[r2SCAN+D3(BJ)] stannite-type Cu2SiTe4Zn, zirconium atom occupying a zinc lattice site, 1-in-5 replacement (remark: doubtful: the run may have ended in a false, metastable or unconverged electronic or spin state): total spin magnetic moment of the cell = 0.499 Bohr magnetons, largest local spin magnetic moment μ_spin = 0.304 Bohr magnetons
[PET-OMat-S (machine-learned potential)] W4Cr9 (R-3m): enthalpy of formation = 0.08 eV per atom
[HSE] As3GaIn2 (R3), hafnium atom occupying an indium lattice site (site 2 of 2), 1-in-8 replacement: calculated largest eigenvalue gap in the neighborhood of the Fermi level = 0.808 eV, calculated E_LUMO − E_HOMO = 0.000 eV
[GGA-PBEsol] LaRu2Sb2, (101) film, about 8 Å thick (on the ordered crystal's own axes), with Bi for the outermost Sb: N(E) within ~0.2 eV of EF = 0.742 states/eV per atom
[r²SCAN] Fe2PtPdNi8 (P4/mmm): N(E) within ~0.4 eV of EF = 0.781 states/eV per atom, spin polarization near the Fermi level = -57.68 %, largest local spin magnetic moment μ_spin = 3.203 Bohr magnetons
[HLE16] AsIrTe (P213): median ħω of optical transitions = 2.708 eV
[BLYP] La2WO6 (Pmn21), (100) surface, 11.0 Å film (remark: doubtful: it includes the strain energy of another functional's geometry): specific surface energy = 0.68 J/m^2
[HISS] GeHfTa (I4/mmm), (100)-oriented surface, film thickness 7.7 Å (remark: doubtful: it includes the strain energy of another functional's geometry): specific surface energy = 2.69 J/m^2